| compound | space group | case | method | remark | result |
|---|---|---|---|---|---|
| reaction Ti(N(CH3)2)2(Cp)* → Ti(N(CH3)2)2* + (Cp)* on Al-terminated Al3Ti(110) | - | - | harmonic transition-state theory on optB88-vdW//rev-vdW-DF2 | the same calculation in rev-vdW-DF2 missed its lab check on barriers; the saddle has no imaginary mode on a rigid slab; a much lower path may exist; DFT didn't follow the whole path | log10 of the forward rate coefficient in s⁻¹ at 200 °C -3.4; log10 of the forward rate coefficient in s⁻¹ at 300 °C -0.3; log10 of the forward rate coefficient in s⁻¹ at 400 °C 1.8; log10(k$_{rev}$/s⁻¹) at 300 °C, per site at unit coverages 0.8 |
| InGaZnO$_4$ quenched into the amorphous state at 270 K ps⁻¹ | - | O atom (bonded to 1 In, 1 Ga and 2 Zn; 2.50 Å from the defect) at an O vacancy holding two H (charge 0; as two H on metals; the missing O was bonded to 2 In and 2 Ga; nearest metals Ga at 1.8 Å, In at 2.1 Å, Ga at 2.4 Å, In at 2.5 Å and In at 3.6 Å) | r2SCAN meta-GGA | not checked against measurements; a learned potential made the glass; with the core hole its sign may differ | initial-state O 1s core-level shift (CLS) from the mean O binding energy in the defect-free film 0.25 eV; initial-state O 1s core-level binding energy shift relative to the same atom in the defect-free structure 0.48 eV |
| cyclo[CH(SiH2)CHCHCHCH] adsorbed on Si-terminated CoSi2(111) | - | - | optB88-vdW//rev-vdW-DF2 | the same calculation in rev-vdW-DF2 missed its lab check | formation energy w.r.t. SiH$_4$(g) + CH$_4$(g) + H$_2$(g) 4.94 eV |
| Mo((CH$_3$)$_3$CN)2 on Si-terminated Mo$_3$Si(110) | - | - | r2SCAN+rVV10//rev-vdW-DF2 | the same calculation in rev-vdW-DF2 missed its lab check | formation energy taking Mo(s), CH$_4$(g), NH$_3$(g) and H$_2$(g) as the reference states 4.89 eV |
| Sc-substituted anatase TiO$_2$ with 2 Sc on the Ti sublattice and 1 vacancy on the O sublattice per 16 f.u. | - | lowest-energy ordering sampled, stress-free Pm structure | r2SCAN+rVV10 | not checked against measurements | average Sc bond length 2.077 angstrom; minimum Sc bond distance d$_{min}$ 1.990 angstrom; effective number of neighbours coordinating scandium 5.6; maximum Sc displacement from the ideal position 0.05 angstrom; average Ti bond length 1.933 angstrom; minimum Ti bond distance d$_{min}$ 1.803 angstrom |
| MgO | Fm-3m | Cl on O's site, in its lowest form at each charge | HSE06 hybrid DFT | not checked against measurements | ΔE$_{form}$ at ε$_{vol}$ = -1.5% (hydrostatic), q = +1, E$_F$ at VBM 219 meV; ΔE$_{form}$ at ε$_{vol}$ = +1.5% (hydrostatic), q = +1, E$_F$ at VBM -213 meV; strain-induced shift in formation energy under -2% in-plane biaxial strain on (001), q = +1, E$_F$ = E$_{VBM}$ 484 meV; strain-induced shift in formation energy under +2% in-plane biaxial strain on (001), q = +1, E$_F$ = E$_{VBM}$ -324 meV; ΔE$_f$ (q = +1, E$_F$ = E$_{VBM}$) at -1% strain under uniaxial stress along [110] 128 meV; ΔE$_f$ (q = +1, E$_F$ = E$_{VBM}$) at +1% strain under uniaxial stress along [110] -46 meV |
| tungstenite (S$_2$W) | P6$_3$/mmc | point defect Sn$_\text{W}$ | G0W0 from r2SCAN + r2SCAN+rVV10 relaxation energies | a lower state may be missing; not converged with the cell's size; not checked against measurements | transition level ε(-1/0) measured from the VBM 0.39 eV |
| stepped Ru(10$\bar{1}$5) with one Ru atom at a depth of 3.9 Å replaced by Cu | - | - | rev-vdW-DF2 | - | vertical offset of Cu above the highest atoms of the clean substrate -3.88 angstrom; Cu offset from the lattice site 0.01 angstrom; nearest-neighbor Cu–Ru distance 2.65 angstrom; q$_{Bader}$(Cu) 0.07 e; max. host atom displacement 0.03 angstrom |